At the r2SCAN level, LuTh2Si6 [P6/mmm] shows a volume of 19.7 Å^3/atom.